Relaxed structures from a DFT study of As on Al's site at the As core of the 30° Shockley partial in AlAs (F-43m)

They can include metastable forms and reference structures, such as a clean host or a free molecule. Learned potentials proposed many of the starting structures, and made any amorphous part.

The defect in the dipole's cell (Al287As289, charge +2), relaxed in r2SCAN:
576
Lattice="21.4726 -19.6914 0.9582 20.3661 19.6914 -0.876 0 0 16.0645" pbc="T T T"
As 12.531 9.453 -0.366
Al 14.865 10.245 -0.251
Al 28.768 10.228 -0.322
As 17.218 6.144 -0.197
As 24.185 6.129 -0.168
Al 19.54 6.953 -0.167
Al 26.491 6.95 -0.229
As 19.513 9.41 -0.188
As 26.464 9.4 -0.238
Al 21.833 10.222 -0.186
As 14.882 12.709 -0.234
As 21.834 12.681 -0.159
Al 17.216 13.513 -0.163
Al 24.149 13.493 -0.193
As 21.942 2.853 -0.079
Al 17.285 3.688 -0.126
Al 24.247 3.676 -0.107
As 17.276 15.976 -0.08
As 24.169 15.955 -0.119
Al 19.614 16.806 -0.06
Al 15.207 0.42 0.035
Al 22.068 0.4 0.05
As 12.944 -0.455 0.111
As 19.759 -0.416 0.059
Al 19.897 -2.871 0.174
Al 26.911 -2.874 0.241
Al 12.99 -2.92 0.265
As 29.34 -6.951 0.395
Al 10.727 -6.283 0.443
As 10.736 -3.861 0.431
As 31.688 -3.607 0.378
Al 31.669 -6.104 0.483
As 8.397 -7.023 0.574
Al 6.107 -2.929 0.655
Al 34.053 -2.898 0.777
As 6.18 -0.442 0.899
Al 3.926 0.458 0.929
As 41.284 -0.421 1.047
As 34.328 -0.428 1.099
Al 38.99 0.421 1.109
As 4.273 2.896 1.214
Al 6.622 3.758 1.359
Al 34.613 3.787 1.428
As 6.656 6.205 1.421
Al 32.259 0.667 1.52
As 34.599 6.22 1.489
As 32.286 3.041 1.639
Al 9.014 6.96 1.579
Al 11.353 10.269 1.622
As 11.47 2.843 1.71
As 13.72 6.154 1.725
Al 29.955 7.003 1.658
As 29.944 9.444 1.669
As 9.582 -0.598 1.8
Al 13.788 3.695 1.812
Al 27.695 3.703 1.827
As 20.706 6.133 1.849
As 27.661 6.152 1.777
Al 23.019 6.949 1.837
Al 16.049 6.962 1.801
As 16.028 9.424 1.77
As 22.991 9.404 1.819
Al 18.355 10.231 1.819
Al 25.303 10.217 1.776
As 18.368 12.693 1.846
As 25.297 12.671 1.8
As 18.455 2.861 1.904
As 25.412 2.856 1.909
Al 20.771 3.677 1.915
Al 20.692 13.509 1.86
As 20.744 15.97 1.939
Al 23.065 16.804 1.916
Al 25.567 0.405 2.038
As 16.285 -0.413 2.096
As 23.265 -0.423 2.062
As 30.194 -0.41 2.052
Al 11.782 0.423 2.06
Al 18.595 0.409 2.059
As 18.778 -16.811 2.192
Al 21.103 -15.984 2.16
As 21.156 -13.524 2.245
As 21.08 -3.691 2.189
Al 16.425 -2.869 2.206
Al 23.396 -2.878 2.198
Al 16.551 -12.674 2.293
Al 23.483 -12.71 2.26
As 16.537 -10.225 2.323
As 23.499 -10.247 2.29
Al 18.854 -9.415 2.284
Al 25.825 -9.428 2.342
As 18.824 -6.959 2.268
As 25.817 -6.963 2.311
Al 14.176 -6.16 2.34
Al 21.142 -6.148 2.257
As 14.123 -3.701 2.292
As 28.114 -3.679 2.29
Al 30.45 -2.874 2.34
Al 11.892 -9.439 2.447
Al 28.146 -6.15 2.381
Al 9.554 -3.016 2.392
As 30.5 -10.257 2.489
As 11.872 -6.99 2.471
As 32.839 -6.94 2.525
Al 7.238 -6.213 2.591
As 7.248 -3.761 2.631
Al 35.184 -6.165 2.722
As 35.232 -3.691 2.799
Al 7.519 0.457 2.773
Al 37.591 -2.888 2.888
As 2.862 -0.421 2.948
Al 0.567 0.422 3.01
As 37.773 -0.42 3.085
Al 35.507 0.47 3.144
As 7.834 2.851 3.326
As 35.683 2.911 3.424
Al 33.446 7.003 3.524
Al 10.205 3.611 3.644
As 10.19 6.092 3.613
Al 31.09 3.791 3.672
As 31.125 6.217 3.653
Al 12.52 6.947 3.71
As 12.517 9.424 3.652
Al 28.777 10.241 3.685
As 28.846 2.89 3.849
As 17.217 6.137 3.823
As 24.187 6.135 3.844
Al 26.491 6.962 3.787
As 19.517 9.41 3.829
As 26.47 9.414 3.774
Al 14.851 10.236 3.765
Al 21.837 10.225 3.831
As 14.869 12.707 3.784
Al 24.163 13.506 3.825
As 14.956 2.862 3.854
As 21.943 2.855 3.933
Al 17.283 3.679 3.899
Al 24.243 3.681 3.908
Al 19.54 6.95 3.852
As 21.846 12.686 3.858
Al 17.205 13.511 3.853
As 17.257 15.975 3.936
As 24.216 15.971 3.894
Al 22.084 0.402 4.05
Al 28.993 0.455 4.033
Al 19.593 16.803 3.956
As 19.786 -0.421 4.061
As 26.725 -0.427 4.077
Al 15.082 0.412 4.082
As 22.239 -16.81 4.166
Al 17.645 -15.97 4.215
Al 24.573 -15.982 4.184
As 17.599 -3.694 4.211
As 24.579 -3.695 4.23
Al 19.907 -2.875 4.186
As 12.744 -0.425 4.188
As 17.679 -13.513 4.292
As 24.635 -13.522 4.278
Al 20.002 -12.697 4.26
As 20.007 -10.238 4.292
Al 15.378 -9.423 4.343
Al 22.331 -9.427 4.295
As 15.35 -6.972 4.332
As 22.309 -6.966 4.276
Al 24.633 -6.156 4.306
Al 17.66 -6.15 4.276
Al 12.953 -2.881 4.293
Al 26.902 -2.883 4.269
Al 26.958 -12.682 4.371
As 13.069 -10.251 4.423
As 26.992 -10.223 4.374
As 29.337 -6.947 4.418
As 31.687 -3.616 4.417
Al 29.329 -9.425 4.473
Al 10.688 -6.152 4.473
Al 31.668 -6.113 4.508
As 10.644 -3.664 4.485
As 8.395 -7.001 4.584
Al 6.172 -2.905 4.688
Al 34.049 -2.889 4.807
As 6.431 -0.438 4.8
Al 4.096 0.415 4.935
As 34.302 -0.414 5.125
As 41.204 -0.422 5.061
Al 38.914 0.425 5.128
As 4.275 2.869 5.224
Al 6.62 3.685 5.323
As 6.666 6.148 5.407
Al 34.603 3.785 5.474
As 34.594 6.22 5.524
Al 9.008 6.938 5.586
Al 11.348 10.258 5.638
Al 32.248 0.67 5.67
As 11.406 2.794 5.731
As 32.274 3.048 5.678
As 13.699 6.124 5.743
Al 29.949 7.001 5.675
As 29.945 9.437 5.669
Al 13.747 3.659 5.829
As 27.654 6.153 5.789
Al 16.033 6.947 5.814
As 16.019 9.41 5.781
As 22.99 9.399 5.835
Al 18.348 10.224 5.832
Al 25.303 10.209 5.793
As 25.292 12.661 5.82
As 18.466 2.86 5.921
As 25.397 2.855 5.923
Al 20.778 3.676 5.933
Al 27.678 3.707 5.859
As 20.709 6.131 5.866
Al 23.022 6.945 5.854
As 18.364 12.686 5.856
Al 20.688 13.505 5.871
As 20.74 15.967 5.942
Al 23.062 16.803 5.917
Al 18.62 0.407 6.049
As 16.322 -0.421 6.06
As 23.23 -0.429 6.079
As 30.169 -0.419 6.078
Al 25.522 0.403 6.059
As 18.756 -16.811 6.213
Al 21.084 -15.982 6.182
As 21.07 -3.695 6.211
Al 16.435 -2.876 6.21
Al 23.385 -2.882 6.218
As 21.145 -13.523 6.264
Al 16.546 -12.675 6.319
Al 23.47 -12.703 6.285
As 16.532 -10.224 6.349
As 23.493 -10.243 6.311
Al 18.85 -9.417 6.305
As 18.817 -6.961 6.291
As 25.811 -6.961 6.334
Al 14.184 -6.169 6.341
Al 21.136 -6.153 6.278
As 14.138 -3.713 6.277
As 28.106 -3.682 6.315
Al 11.658 0.39 6.272
Al 11.897 -9.457 6.434
Al 25.818 -9.424 6.372
As 11.884 -7.014 6.424
Al 28.141 -6.152 6.406
Al 30.44 -2.88 6.379
As 30.497 -10.275 6.5
As 32.836 -6.951 6.546
Al 7.234 -6.231 6.615
Al 9.533 -3.02 6.613
Al 35.175 -6.157 6.743
As 7.231 -3.787 6.681
As 35.216 -3.681 6.831
Al 37.576 -2.884 6.909
As 2.856 -0.421 6.896
Al 7.373 0.441 6.93
Al 0.562 0.419 6.977
As 37.732 -0.418 7.118
As 9.541 -0.615 7.227
Al 35.448 0.455 7.241
As 7.788 2.853 7.342
As 35.67 2.902 7.462
As 10.176 6.089 7.628
Al 33.43 7.023 7.556
Al 10.169 3.61 7.659
Al 31.081 3.803 7.72
As 31.11 6.234 7.671
Al 12.509 6.941 7.724
As 12.512 9.417 7.668
Al 28.774 10.204 7.694
As 17.217 6.14 7.835
Al 26.489 6.946 7.811
As 19.511 9.406 7.843
As 26.464 9.394 7.791
Al 14.847 10.229 7.777
Al 21.83 10.217 7.847
As 14.87 12.698 7.792
Al 24.145 13.486 7.84
As 14.967 2.859 7.862
As 28.835 2.888 7.859
Al 17.286 3.686 7.908
Al 24.245 3.672 7.935
As 24.184 6.124 7.863
Al 19.54 6.949 7.866
As 21.83 12.675 7.872
Al 17.205 13.507 7.864
As 24.165 15.943 7.908
As 17.264 15.971 7.941
Al 28.945 0.446 8.038
As 21.941 2.85 7.955
Al 19.599 16.803 7.963
As 19.756 -0.419 8.091
As 26.679 -0.427 8.076
Al 15.235 0.417 8.079
Al 22.065 0.396 8.079
As 22.235 -16.815 8.174
Al 17.627 -15.975 8.242
Al 24.572 -15.992 8.197
As 17.583 -3.687 8.236
As 24.57 -3.698 8.246
Al 19.895 -2.874 8.207
As 12.991 -0.461 8.16
As 17.675 -13.518 8.313
As 24.635 -13.533 8.286
Al 19.996 -12.701 8.283
As 20.005 -10.243 8.31
Al 22.327 -9.432 8.317
As 22.306 -6.972 8.294
Al 24.626 -6.157 8.327
Al 17.649 -6.145 8.298
Al 13.011 -2.924 8.304
Al 26.887 -2.878 8.289
Al 26.972 -12.729 8.373
As 26.996 -10.259 8.384
Al 15.366 -9.413 8.366
As 15.333 -6.958 8.359
As 29.335 -6.961 8.435
As 31.689 -3.619 8.44
As 13.049 -10.22 8.451
Al 29.328 -9.44 8.487
Al 10.745 -6.317 8.478
Al 31.665 -6.11 8.526
As 10.779 -3.907 8.479
As 8.412 -7.056 8.581
Al 6.1 -2.921 8.7
Al 34.044 -2.825 8.842
As 6.143 -0.449 8.814
Al 3.91 0.424 8.97
As 41.251 -0.423 9.062
Al 38.958 0.417 9.122
As 34.182 -0.365 9.192
As 4.247 2.866 9.248
Al 6.609 3.657 9.358
As 6.662 6.125 9.436
Al 34.547 3.769 9.501
As 34.59 6.211 9.537
Al 9.001 6.928 9.607
As 11.436 2.818 9.718
As 32.24 3.026 9.676
Al 29.947 7.017 9.7
As 29.939 9.453 9.7
Al 11.345 10.255 9.655
As 9.585 -0.63 9.754
Al 13.76 3.678 9.832
As 13.705 6.137 9.754
As 27.66 6.145 9.813
Al 16.036 6.951 9.828
As 16.018 9.413 9.796
Al 18.346 10.223 9.847
Al 25.3 10.202 9.807
As 25.292 12.651 9.828
As 18.456 2.858 9.938
As 25.414 2.855 9.949
Al 27.706 3.692 9.894
As 20.705 6.127 9.882
Al 23.019 6.939 9.871
As 22.987 9.392 9.85
As 18.356 12.684 9.872
Al 20.679 13.499 9.887
Al 23.044 16.787 9.937
As 30.073 -0.437 10.013
Al 20.772 3.672 9.952
As 20.724 15.96 9.96
As 16.298 -0.412 10.145
As 23.242 -0.427 10.099
Al 11.767 0.4 10.081
Al 18.605 0.407 10.102
Al 25.537 0.402 10.085
As 18.767 -16.816 10.226
Al 21.093 -15.988 10.2
As 21.072 -3.695 10.224
Al 16.429 -2.868 10.247
Al 23.385 -2.88 10.236
As 21.15 -13.529 10.28
Al 16.536 -12.679 10.335
Al 23.479 -12.721 10.304
As 23.494 -10.257 10.328
Al 18.848 -9.418 10.32
As 18.819 -6.962 10.303
As 25.806 -6.978 10.346
Al 21.136 -6.152 10.293
As 14.126 -3.696 10.342
As 28.088 -3.699 10.327
Al 32.203 0.674 10.333
As 16.532 -10.228 10.36
Al 25.82 -9.442 10.379
Al 14.175 -6.155 10.38
Al 28.131 -6.16 10.417
Al 9.557 -3.03 10.399
Al 30.405 -2.85 10.368
As 30.495 -10.283 10.517
Al 11.891 -9.439 10.491
As 11.873 -6.993 10.521
As 32.838 -6.953 10.56
Al 7.247 -6.272 10.596
As 7.27 -3.844 10.613
Al 35.181 -6.164 10.75
Al 7.471 0.35 10.726
As 35.24 -3.696 10.824
Al 37.595 -2.886 10.918
As 2.819 -0.441 10.975
Al 0.545 0.417 11.029
As 37.812 -0.429 11.113
Al 35.521 0.39 11.187
As 7.819 2.76 11.356
As 35.674 2.865 11.455
As 10.18 6.07 11.641
Al 33.435 7.013 11.564
Al 10.175 3.584 11.657
Al 31.141 3.834 11.72
As 31.109 6.26 11.696
Al 12.51 6.935 11.74
As 12.513 9.413 11.684
Al 28.777 10.239 11.725
Al 26.496 6.957 11.824
As 26.469 9.409 11.809
Al 14.847 10.227 11.794
As 14.869 12.695 11.808
As 14.941 2.861 11.879
As 28.893 2.862 11.881
Al 17.273 3.674 11.926
Al 24.25 3.677 11.949
As 17.209 6.131 11.851
As 24.19 6.131 11.88
Al 19.533 6.941 11.882
As 19.504 9.398 11.858
Al 21.824 10.205 11.861
As 21.821 12.66 11.886
Al 17.203 13.505 11.884
Al 24.135 13.46 11.852
As 24.155 15.906 11.916
As 21.947 2.854 11.971
As 17.261 15.967 11.965
Al 19.594 16.798 11.986
As 19.791 -0.42 12.106
As 26.696 -0.425 12.116
Al 15.067 0.414 12.117
Al 22.089 0.402 12.098
Al 28.991 0.391 12.058
As 22.246 -16.817 12.199
Al 17.617 -15.984 12.247
Al 24.593 -16.01 12.237
Al 19.908 -2.875 12.224
As 12.716 -0.41 12.231
As 17.677 -13.523 12.324
As 24.642 -13.544 12.315
Al 19.996 -12.703 12.295
As 20.005 -10.243 12.325
Al 22.327 -9.431 12.329
As 22.305 -6.971 12.308
Al 24.628 -6.159 12.338
Al 17.66 -6.148 12.313
As 17.601 -3.693 12.251
As 24.57 -3.7 12.263
Al 12.936 -2.867 12.334
Al 26.887 -2.876 12.301
Al 26.974 -12.723 12.391
As 27 -10.253 12.398
Al 15.378 -9.418 12.379
As 15.351 -6.967 12.37
As 29.343 -6.951 12.444
As 31.704 -3.592 12.428
As 13.07 -10.241 12.466
Al 29.331 -9.431 12.5
Al 10.675 -6.134 12.511
Al 31.67 -6.089 12.53
As 10.619 -3.636 12.525
As 8.39 -7.007 12.62
Al 6.108 -3.038 12.613
As 6.365 -0.66 12.646
Al 34.085 -2.861 12.834
Al 4.134 0.349 12.926
Al 32.293 0.673 12.933
As 41.23 -0.43 13.1
As 34.433 -0.444 13.229
Al 38.949 0.419 13.152
As 4.324 2.818 13.266
Al 6.67 3.658 13.383
As 6.681 6.131 13.441
Al 34.584 3.777 13.484
As 34.604 6.217 13.548
Al 9.017 6.943 13.616
As 32.3 3.004 13.692
Al 29.947 7.02 13.716
As 29.939 9.457 13.722
Al 11.35 10.267 13.665
As 11.393 2.838 13.77
As 13.702 6.133 13.775
As 27.661 6.146 13.825
Al 16.036 6.949 13.844
As 16.02 9.413 13.813
Al 25.3 10.204 13.826
Al 13.747 3.668 13.857
Al 27.711 3.692 13.867
As 20.706 6.129 13.897
Al 23.02 6.942 13.886
As 22.987 9.395 13.867
Al 18.349 10.224 13.864
As 18.363 12.686 13.89
As 25.285 12.653 13.852
Al 20.687 13.503 13.903
Al 23.064 16.796 13.947
As 18.459 2.861 13.951
As 25.418 2.856 13.962
Al 20.774 3.675 13.965
As 20.74 15.966 13.977
As 16.311 -0.419 14.093
As 23.247 -0.424 14.129
As 30.306 -0.358 14.061
Al 18.612 0.408 14.085
Al 25.545 0.403 14.106
As 18.766 -16.813 14.235
Al 21.091 -15.985 14.21
As 21.076 -3.692 14.246
Al 16.429 -2.873 14.244
As 21.152 -13.525 14.294
Al 16.548 -12.673 14.345
Al 23.478 -12.705 14.313
As 23.498 -10.244 14.339
Al 18.853 -9.415 14.337
As 18.822 -6.959 14.324
Al 21.14 -6.149 14.311
As 14.128 -3.706 14.311
As 28.123 -3.671 14.332
Al 23.391 -2.879 14.252
Al 11.619 0.448 14.3
As 16.538 -10.223 14.379
Al 25.826 -9.428 14.391
As 25.821 -6.962 14.358
Al 14.179 -6.162 14.375
Al 28.149 -6.14 14.426
Al 30.446 -2.805 14.363
As 30.501 -10.271 14.529
Al 11.891 -9.44 14.469
As 11.874 -6.995 14.463
As 32.838 -6.943 14.569
Al 9.457 -2.985 14.632
Al 7.226 -6.237 14.651
As 7.18 -3.793 14.678
Al 35.186 -6.173 14.771
As 35.243 -3.708 14.849
Al 37.597 -2.888 14.943
As 2.892 -0.427 14.925
Al 0.592 0.416 15.011
As 7.279 0.562 14.958
As 37.823 -0.429 15.165
Al 35.562 0.452 15.208
As 9.46 -0.552 15.345
As 35.699 2.9 15.465
As 7.893 3.041 15.489
Al 33.438 7.027 15.566
Al 10.246 3.708 15.74
Al 31.12 3.79 15.679
As 10.218 6.167 15.667
As 31.124 6.225 15.702
Al 12.543 6.987 15.759
As 14.964 2.865 15.892
As 28.869 2.892 15.891
Al 29.046 0.449 16.01
As 26.761 -0.417 16.117
As 22.253 -16.816 16.203
Al 24.595 -16 16.212
Al 17.647 -15.972 16.263
As 17.687 -13.515 16.339
As 24.645 -13.536 16.312
Al 20.005 -12.697 16.31
As 20.013 -10.238 16.34
Al 22.335 -9.425 16.344
As 22.316 -6.965 16.324
Al 17.652 -6.143 16.328
As 17.585 -3.686 16.265
As 24.589 -3.69 16.276
Al 26.977 -12.717 16.394
As 27 -10.248 16.409
Al 15.37 -9.412 16.392
As 15.337 -6.958 16.386
Al 24.638 -6.151 16.351
As 13.052 -10.217 16.476
Al 29.332 -9.431 16.514
